Simulation summary

the (11$\bar{2}$0) AlCu$_2$ScO$_4$ surface (P$\bar{3}$m1, #164) (4.5 Å film) was studied in AM05, where its EA equals 2.62 eV.
Within HSE06@PBE, the (1 1 0) zinc-blende AlN surface (4.6 Å film) is found to have an EA of 3.27 eV. When AlN (phase not stated) is measured, the electron affinity is 1.9 eV (clean surface, approximate).
A 2D sheet of CuCl (P4$_2$/ncm, #138) (1 layer) was studied in LDA, where its EA equals 3.59 eV.
the (1 0 0) zircon ThGeO$_4$ surface (10.9 Å film) was studied in r2SCAN+D3(BJ), where its EA equals 2.90 eV.
the (0 1 0) ordered Ga$_{0.75}$Al$_{0.25}$As$_{0.5}$P$_{0.5}$ surface (Cm, #8) (7.9 Å film) was studied in HSE06@PBE, where its EA equals 3.83 eV.
the (0 1 0) ordered Mg$_{0.5}$Zn$_{0.5}$O surface (Cm, #8) (8.3 Å film) was studied in LDA, where its EA equals 4.14 eV.
Within PBEsol+D3, a sheet of rhombohedral Bi2Se3 (R-3m) (2 layers) is found to have an EA of 5.19 eV.
Within r2SCAN+D3(BJ), a 2D sheet of CdI2-type SnSe$_2$ (3 layers) is found to have an EA of 5.28 eV. Experiment gives SnSe2 (P-3m1) an electron affinity of 5.18 eV (n-type).
the (11$\bar{2}$0) ordered Mg$_{0.5}$Zn$_{0.5}$Te surface (P3m1, #156) (6.6 Å film) was studied in GGA-PBEsol, where its EA equals 3.40 eV.
Within GGA-PBE, the (0 1 0) ordered Sn$_{0.5}$Si$_{0.5}$O$_2$ surface (Cmmm, #65) (6.4 Å film) is found to have an EA of 5.59 eV.
the (0001) ordered Si$_{0.5}$Ge$_{0.5}$ surface (R$\bar{3}$m, #166) (12.9 Å film, hydrogen-capped) was studied in PBE0@PBE, where its EA equals 3.03 eV.
Within PBE+D3(BJ), a 2D sheet of Bi$_2$Te$_3$ (R$\bar{3}$m, #166) (2 layers) is found to have an EA of 4.42 eV. Experimentally, Bi2Te3 (R-3m) has an electron affinity of 5.2 eV.
Within GGA-PBE, the (0 1 0) ordered Sc$_{0.6}$In$_{0.4}$N surface (Immm, #71) (6.9 Å film) is found to have an EA of 3.18 eV.
the (11$\bar{2}$0) LaH$_2$F surface (P6/mmm, #191) (4.1 Å film) was studied in GGA-PBEsol, where its EA equals 1.75 eV.
The (11-20) surface of InAlSe3 (R3c) (13.3 Å film) was studied in PW91, where its EA equals 5.01 eV.
The (010) surface of Ga4PAs2Sb (Cm) (8.2 Å film) was studied in GGA-PBE, where its EA equals 3.89 eV.
A 2D sheet of ZnSnSe$_2$ (R3m, #160) (4 layers) was studied in LDA (remark: doubtful), where its EA equals 6.27 eV.
Within GGA-PBEsol, the (11$\bar{2}$0) MgGeN$_2$ surface (R$\bar{3}$m, #166) (5.9 Å film) is found to have an EA of 3.70 eV.
A 2D sheet of ordered Sb$_2$S$_{2.5}$Se$_{0.5}$ (Cm, #8) (2 layers) was studied in revPBE+D3(BJ) (remark: doubtful), where its EA equals 4.55 eV.
Within LDA, the (11-20) surface of AuGaTe2 (P3m1) (8.8 Å film) is found to have an EA of 4.49 eV.
the (1 0 0) BeLiAs surface (P4/nmm, #129) (3.7 Å film) was studied in SCAN, where its EA equals 2.28 eV.
the (0 1 0) ordered Sn$_{0.5}$Ge$_{0.5}$O$_2$ surface (P2$_1$/c, #14) (9.4 Å film) was studied in GGA-PBEsol, where its EA equals 6.52 eV.
the (11$\bar{2}$0) YSeH surface (P$\bar{6}$m2, #187) (3.8 Å film) was studied in GGA-PBEsol, where its EA equals 4.75 eV.
the (11$\bar{2}$0) TlKBr$_2$ surface (P$\bar{3}$m1, #164) (6.8 Å film) was studied in GGA-PBE, where its EA equals 2.40 eV.
the (0 0 1) TiO$_2$-II surface (7.4 Å film) was studied in GGA-PBE, where its EA equals 4.51 eV. In the lab, TiO2 (phase not stated) shows an electron affinity of 3.9 eV.
The (010) surface of Al5PAs3Sb (Cm) (6.1 Å film) was studied in HSE06@PBE, where its EA equals 4.79 eV.
A 2D sheet of ZrS$_2$ (under +1% of biaxial strain in its plane) was studied in revPBE, where its EA equals 5.21 eV.
Within PBE+D3(BJ), a sheet of WSSe (R3m) (1 layer) (remark: doubtful) is found to have an EA of 3.24 eV.
A slab model of the (001) surface of PbS (about 15 Å thick) was studied in LDA, where its EA equals 3.89 eV.
Within GGA-PBEsol, the (010) surface of Pb3SSe2 (Immm) (12.1 Å film) is found to have an EA of 3.54 eV.
Within optB88-vdW, the (0001) Mg$_3$P$_2$ surface (P$\bar{3}$m1, #164) (13.0 Å film) is found to have an EA of 2.35 eV.
the (0001) alpha-quartz SiO$_2$ surface (9.1 Å film) was studied in HSE06@PBE, where its EA equals 4.11 eV. Measurements on SiO2 (amorphous) find an electron affinity of 0.9 eV (300 K, approximate).